{"formula": "alpha-AlF3", "sg": "R-3c, no. 167", "case": "copper at the aluminum position", "xc": "DD-RSH-CAM", "remark": "this method missed its lab check on levels", "full width at half maximum of the emission band at room temperature for electron capture at charge 0 [eV]": 1.01}
{"formula": "Ge-I", "case": "substitutional nitrogen impurity next to a substitutional silicon impurity, net spin 0 μB at charge +1 and 1 μB at charge 0", "xc": "HISS", "remark": "this method missed its lab check", "(1+/0) donor level above the valence band [eV]": 0.11, "(1+/0) donor level below the conduction band [eV]": 0.96}
{"formula": "gas-phase dissociation Hf(NEt2)4 → Hf(NEt2)3 + NEt2", "xc": "ωB97M-V//ωB97X-D3(BJ)", "remark": "not checked against measurements", "BDE(0 K) [eV]": 4.18}
{"formula": "Si2N2O", "sg": "Cmc21", "case": "F on O's site, charge -1", "xc": "r²SCAN", "remark": "such values missed their lab check", "defect-induced change in the 1s binding energy of one oxygen atom 3.4 Å from the center of the defect (initial-state model, relative to the perfect crystal) [eV]": -0.72, "N 1s binding energy shift from the defect-free crystal in the initial-state approximation, for one atom 3.4 Å from the defect centre (lower value of 2 site types at this distance) [eV]": -0.73, "initial-state ΔEB(N 1s) w.r.t. perfect crystal (one atom at r = 3.4 Å from defect center, higher-valued of 2 site types at this r) [eV]": -0.58, "defect-induced change in the 1s binding energy of one nitrogen atom 3.6 Å from the center of the defect (initial-state model, relative to the perfect crystal) [eV]": -0.60}
{"formula": "the transition state of the gas-phase oxidative addition Ir(EtCp) + CH4 → IrH(EtCp)(CH3)", "case": "triplet path, step 2 of 2", "xc": "ωB97X-D3(BJ)", "magnitude of the imaginary vibrational frequency [cm⁻¹]": 774, "overall charge on the first reactant's atoms by Hirshfeld (stockholder) partitioning [e]": -0.02, "integrated spin density on the atoms of reactant 1": 1.81}
{"formula": "gaseous Mo(PMe3)", "case": "name: (trimethylphosphine)molybdenum", "xc": "CCSD(T)//ωB97X-D3(BJ)", "remark": "not checked against measurements; a ground state's spin is unsure", "IE_v [eV]": 5.06, "adiabatic ionization energy (AIE) [eV]": 4.97, "vertical electron affinity [eV]": 0.25, "adiabatic electron affinity (EA_a) [eV]": 0.28}
{"formula": "cyclo[CH2CH2CH2CH2CH] adsorbed on Si-terminated ZrSi2(021) (axes c < a < b)", "xc": "rev-vdW-DF2", "net Bader charge of the adsorbate [e]": -0.67, "work function change upon adsorption at one adsorbate per 0.92 nm² [eV]": -0.59, "highest harmonic vibrational frequency of the adsorbate [cm⁻¹]": 3007}
{"formula": "rutile TiO2 supercell (8 formula units) containing 1 oxygen vacancy and 2 Ga substituting for Ti", "case": "lowest arrangement found, stress-free, space group Cm, the ideal rutile cell's axes a ≤ b", "xc": "DFT-LDA", "remark": "the same calculation in r2SCAN+rVV10 missed its lab check; functionals disagree on whether it's polar; the cell is polar, so this may be a frozen ferroelectric's response; undoped rutile TiO2 comes out much too soft", "soft-mode frequency ωs in the a direction [cm⁻¹]": 42, "soft-mode wavenumber along b [cm⁻¹]": 42, "wavenumber of the soft transverse optical phonon polarised along c [cm⁻¹]": 143, "Δε_soft/ε_ion along a": 0.40, "ratio of the soft-mode dielectric strength to the ionic permittivity along b": 0.40, "fraction of the c-axis ionic permittivity due to the soft mode": 0.14}